{"formula": "AcFeO₆Pb₂", "sg": "R3", "case": "Ge_{Pb} (site 2 of 2), 1 in 6", "xc": "optB88-vdW", "total magnetic moment per cell [Bohr magnetons]": 3, "maximum atom-resolved spin moment [Bohr magnetons]": 1.047}
{"formula": "AgSr₂Zn", "sg": "P4/mmm", "xc": "r²SCAN", "a-axis length [Å]": 3.904, "c [Å]": 7.715, "theoretical density [g/cm³]": 4.922, "average distance from each atom to its closest neighbor [Å]": 3.360, "shortest interatomic distance d_min [Å]": 3.352}
{"formula": "MgN₂Ta", "sg": "I4₁/amd", "case": "O_{N}, 1 in 16", "xc": "HSE", "near-Fermi-level density of states (DOS, window half-width ≈ 0.4 eV) [states/eV per atom]": 0.127}
{"formula": "Sc4ZrRh5", "sg": "P4/mmm", "case": "(101) surface, 12.4 Å film", "xc": "r²SCAN", "average distance from each atom to its closest neighbor [Å]": 2.669, "film thickness (nucleus to nucleus) [Å]": 11.71, "shortest interatomic distance d_min [Å]": 2.520}
{"formula": "BaCuGaPd", "sg": "R3m", "case": "(112̄0) surface plane, 8.7 Å film", "xc": "r²SCAN", "near-Fermi-level density of states (DOS, window half-width ≈ 0.2 eV) [states/eV per atom]": 0.642}
{"formula": "MoNi₃", "sg": "Pmmn", "case": "(001) surface plane, 13.2 Å film", "xc": "OFR2", "remark": "doubtful: it includes the strain energy of another functional's geometry", "surface energy γ [J m⁻²]": 2.91}
{"formula": "Al₇Ga₂W₂", "sg": "C2/m", "case": "(010) surface plane, 8.1 Å film", "xc": "GGA-PBEsol", "surface energy γ [J m⁻²]": 1.44}
{"formula": "Hg₄SSeTe₂", "sg": "I4̄2m", "case": "v_{Hg}×, 32-atom cell, from the pure elements", "xc": "mBEEF", "remark": "doubtful: it includes the strain energy of another functional's geometry", "formation enthalpy [eV]": 1.83}
{"formula": "SnTiZr", "case": "(001) slab, about 8 Å thick (on the ordered crystal's own axes), with Si for the outermost Sn", "xc": "r²SCAN", "work function [eV]": 3.41}
{"formula": "orthorhombic MgN₂Si", "sg": "Pna2₁", "case": "Ge_{N} (site 2 of 2), 1 in 16", "xc": "SevenNet-l3i5 (machine-learned potential)", "energy of substitution [eV]": 6.70}
{"formula": "CdCu₂GeSeTe₃", "sg": "Cm", "xc": "r²SCAN", "mean atomic volume [Å³/atom]": 27.2}
{"formula": "Hg₂U", "sg": "P6/mmm", "case": "(101̄0) surface plane, 4.4 Å film", "xc": "HSE", "work function [eV]": 4.13}
{"formula": "Ba₄O₃S", "sg": "P4̄3m", "xc": "GGA-PBEsol", "theoretical density [g/cm³]": 4.535, "average distance from each atom to its closest neighbor [Å]": 2.622, "a-axis length [Å]": 6.131, "average distance from O to its 4 nearest neighbors [Å]": 2.582, "average distance from S to its 4 nearest neighbors [Å]": 2.905}
{"formula": "C₂CsPtRb", "sg": "P3m1", "case": "(112̄0) surface plane, 11.0 Å film", "xc": "HSE", "calculated E_g [eV]": 1.34}
{"formula": "Sc2SbSe", "sg": "P-6m2", "case": "Bi substituting for Sb, 1 in 12", "xc": "r2SCAN+D3(BJ)-ATM", "energy of substitution [eV]": 0.69}
{"formula": "hexagonal Si₂W", "sg": "P6₂22", "case": "Sn_{Si}, 16.7% Sn", "xc": "HISS", "calculated largest eigenvalue gap in the neighborhood of the Fermi level [eV]": 0.261, "calculated E_gap (HOMO-LUMO) [eV]": 0.261, "measured": "Si2W (hexagonal, P6222): band gap 0.4 eV (film, resistivity vs temperature)"}
{"formula": "BaMgSi", "sg": "Pnma", "xc": "HSE", "calculated E_g [eV]": 0.41}
{"formula": "BMg₃N₃", "sg": "P4/mmm", "case": "(110) surface plane, 6.5 Å film", "xc": "HISS", "ionization energy [eV]": 4.71}
{"formula": "CoMnPtZn", "sg": "F4̄3m", "case": "v_{Co}×, 32-atom cell", "xc": "GGA-PBEsol", "near-Fermi-level density of states (DOS, window half-width ≈ 0.4 eV) [states/eV per atom]": 0.706, "spin polarisation near the Fermi level [%]": 24.08, "total magnetic moment per cell [Bohr magnetons]": 33.19, "maximum atom-resolved spin moment [Bohr magnetons]": 3.310}
{"formula": "BaPtSr", "sg": "F4̄3m", "case": "Al_{Pt}, 1 in 8", "xc": "GGA-PBEsol", "remark": "doubtful", "energy of substitution [eV]": 2.25}
{"formula": "Au₄Mg₃Y₂", "sg": "P3̄m1", "xc": "GGA-PBEsol", "mean atomic volume [Å³/atom]": 20.4}
{"formula": "ZrP", "sg": "R3m", "case": "As substituting for P (site 2 of 2), 1 in 14", "xc": "OFR2", "near-Fermi-level density of states (DOS, window half-width ≈ 0.4 eV) [states/eV per atom]": 0.302}
{"formula": "HfSi₂", "sg": "C2/c", "case": "Ni_{Si} (next to 6 Hf and 2 Si), 1 in 20", "xc": "HSE", "near-Fermi-level density of states (DOS, window half-width ≈ 0.4 eV) [states/eV per atom]": 0.195}
{"formula": "Mg₃Ni₄P₄", "sg": "C2/m", "case": "Ni_{Mg}× (6-fold site), 33-atom cell, from the pure elements", "xc": "HSE", "remark": "doubtful: it includes the strain energy of another functional's geometry", "formation enthalpy [eV]": 1.09}
{"formula": "Ba3Fe2PbO9", "sg": "P-3m1", "case": "neutral O vacancy (next to 2 Fe), 30-atom cell, from the pure elements", "xc": "r2SCAN+rVV10", "remark": "doubtful: it includes the strain energy of another functional's geometry", "formation enthalpy [eV]": 1.52}
{"formula": "Au₂InPd", "sg": "P4/mmm", "case": "v_{Pd}×, 32-atom cell", "xc": "HISS", "near-Fermi-level density of states (DOS, window half-width ≈ 0.4 eV) [states/eV per atom]": 0.300}
{"formula": "Cl₆Cs₂Mn", "sg": "Fm3̄m", "case": "v_{Cl}×, 36-atom cell", "xc": "vdW-DF-cx", "calculated E_gap (HOMO-LUMO) [eV]": 0.404}
{"formula": "Ga₂MgNi₂Y", "sg": "P3̄m1", "case": "(101̄0) surface plane, 3.6 Å film", "xc": "SevenNet-l3i5 (machine-learned potential)", "surface energy γ [J m⁻²]": 1.30}
{"formula": "MnPdS₂", "sg": "R3̄m", "xc": "GGA-PBEsol", "mean atomic volume [Å³/atom]": 15.2}
{"formula": "As₄Hf₂Pd₄Ti", "sg": "Pm", "case": "Si_{As} (next to 2 Hf, 4 Pd and 1 Ti), 1 in 16", "xc": "r²SCAN", "a-axis length [Å]": 6.471, "unit-cell parameter b [Å]": 3.856, "c [Å]": 7.675, "⟨d⟩ from the doped site to its 7 NNs [Å]": 2.608, "volumetric strain based on volume per atom [%]": -0.286}
{"formula": "CGaLu", "sg": "P2₁/m", "xc": "GGA-PBEsol", "bulk elastic modulus [GPa]": 116}
{"formula": "Bi₂La₃Se", "sg": "P3̄m1", "xc": "r²SCAN", "E_f [eV atom⁻¹]": -1.61}